With rev-vdW-DF2, we obtain for substitutional Nb at a lattice site 4.0 Å below the stepped Mo(321) surface (remark: this method missed its lab check on pure metals) a substitution energy of Nb for Mo relative to bulk Nb and bulk Mo of -0.37 eV.